First-principles data

r2SCAN+rVV10 predicts that a surface Hf atom (bonded to 6 O, and to P of the adsorbate; 1.1 Å below the adsorbate-free surface's top heavy atom) beside intact adsorbed PH3 on hydroxylated m-HfO2(001) at a bridging OH coverage of 7.6 nm⁻² (coverage 0.95 per nm²) has a minimum bond distance r_min(Hf–O) of 1.98 Å, a largest bonded Hf–O distance of 2.23 Å and a substrate–adsorbate bond distance d(Hf–P) of 2.96 Å.